Simulation summary

formula	system	functional	remark	⁶⁷Zn NQCC (C_Q) [MHz]	quadrupolar asymmetry parameter ηQ
InGaZnO₄ (amorphous, quench rate = 3 K/ps)	Zn atom (bonded to 4 O at 1.90 to 2.00 Å), defect-free quenched configuration #3	r2SCAN meta-GGA	such values missed their lab check; a learned potential made the glass	-18.3	0.54